Computed values

Compound; Space group; System; Method; Remark; Volume [Å³ per atom]
C15 Laves phase BaPd₂; #227; +2.4% biaxial strain in the (001) plane; PBEsol; -; 21.2
orthorhombic ordered Zr₀.₅Ti₀.₅Si; #31; -1% uniaxial strain along [001]; PET-MAD-S 1.6 (machine-learned potential); -; 16.2
zinc-blende GeC; F-43m; +3% biaxial strain in the (001) plane; PET-OMat-S (machine-learned potential); -; 12.7
ScAlAs2; P3m1; -; PET-OMat-S (machine-learned potential); -; 26.2
hexagonal Ta₃Al₃C₅; #194; -1% uniaxial strain along [1-100]; MACE-MPA-0 (machine-learned potential); -; 11.2
monoclinic TiSiO₄; #3; at 5 GPa; optB88-vdW; -; 13.1
Bi2Se; P-3m1; +2% biaxial strain in the (10-10) plane; GFN1-xTB (tight binding); doubtful: the cells may differ in a second way, such as a distortion that only some of them made, so their differences needn't come from the stated change; 29.4
Zn2GaSi; Fm-3m; -; MACE-MPA-0 (machine-learned potential); -; 16.8
orthorhombic FeNiAl₅; #38; -; PBE; -; 14.0
Lu2IrNi; Fm-3m; -; r2SCAN; -; 18.2
tetragonal ordered Ge₀.₅Si₀.₅O₂; #109; +1% uniaxial strain along [110]; PBEsol; -; 8.7
orthorhombic AlBP₂; #38; -; PBE+D3(BJ); -; 18.2